Simulation summary

| Formula | Case | Method | Remark | Result |
|---|---|---|---|---|
| pristine (-111) facet of m-HfO₂ | F atom (bonded to Hf of the surface; accepting an H bond from O) of reacted HF (split into F (on Hf) and H (on O)), θ = 0.76 nm⁻² | r²SCAN ΔSCF on r²SCAN+rVV10 geometries | its lab check passed, but had no case like this; other products may be lower | fluorine 1s ionisation energy referred to the adsorbate-free surface's vacuum level after calibration against a single measured line 689.18 eV |
| Al₂O₃(0001) (α phase, clean surface) | F atom (bonded to Al of the surface) of the adsorbed product of the step MoF6 → MoF5* + F*, θ = 0.73 nm⁻² | r²SCAN ΔSCF on r²SCAN+rVV10 geometries | its lab check passed, but had no case like this; the product may have lower forms | fluorine 1s ionisation energy referred to the adsorbate-free surface's vacuum level after calibration against a single measured line 689.01 eV |
| (2×1)-reconstructed Si(100) surface with each dimer atom capped by one F | surface F atom (bonded to In of the adsorbate; 1.1 Å below the adsorbate-free surface's top heavy atom) beside reacted InMe3 (split into C2H6FIn (with F from the slab, with no bond to the surface) and CH3 (on Si)), θ = 0.85 nm⁻² | PBEsol ΔSCF on r²SCAN+rVV10 geometries | its lab check passed, but had no case like this; other products may be lower | fluorine 1s ionisation energy referred to the adsorbate-free surface's vacuum level after calibration against a single measured line 689.34 eV |
| SiO₂ (amorphous, dried, strained and exposed Si, free OH: 1.4/nm²) | F atom (in FN; bonded to N; accepting an H bond from O) of reacted NF3 (split into FNO (with O from the slab, with no bond to the surface) and 2 × F (on Si)), θ = 0.69 nm⁻² | HSE06 ΔSCF on r²SCAN+rVV10 geometries | its lab check passed, but had no case like this; one small patch, and a learned potential made the glass; the surface is metastable, as it has a lower form; other products may be lower; less sure, as electrons probably drifted into a level that the hole pulls down | fluorine 1s ionisation energy referred to the adsorbate-free surface's vacuum level after calibration against a single measured line 690.25 eV |
| bare (110) face of RuAl | F atom (in FS; bonded to S) of reacted SF4 (split into FS (on Ru), F (on Al) and 2 × F (on Al and Ru)), θ = 1.00 nm⁻² | r²SCAN ΔSCF on r²SCAN+rVV10 geometries | its lab check passed, but had no case like this; other products may be lower | F 1s binding energy (referenced to the Fermi level, calibrated to one measured line) 683.55 eV |
| amorphous Si₃N₄ surface with 4.3 NH₂ and 4.3 NH groups per nm² | F atom (bonded to Si; F-Si 1.60 Å; one of 3 alike) of intact adsorbed SiF4, θ = 0.86 nm⁻² | r²SCAN ΔSCF on r²SCAN+rVV10 geometries | its lab check passed, but had no case like this; one small patch, and a learned potential made the glass; the surface is metastable, as it has a lower form; at best metastable, as a reacted form is lower | fluorine 1s ionisation energy referred to the adsorbate-free surface's vacuum level after calibration against a single measured line 690.54 eV |
| bare Ru(0001) | F atom (bonded to W, and to Ru of the surface; F-W 1.99 Å, F-surface Ru 2.25 Å; one of 3 alike) of intact adsorbed WF6, coverage 0.99 per nm² | PBEsol ΔSCF on r²SCAN+rVV10 geometries | its lab check passed, but had no case like this | F 1s binding energy (referenced to the Fermi level, calibrated to one measured line) 684.15 eV |